Simulation summary

With PW91, we obtain for the (010) surface of Pt2Mo-type VNi2 (Immm) (3.5 Å film) a work function of 4.28 eV.

With DFT-LDA, we obtain for the (010) surface of RuNiSi2 (Pmn21) (5.5 Å film) a work function of 4.96 eV.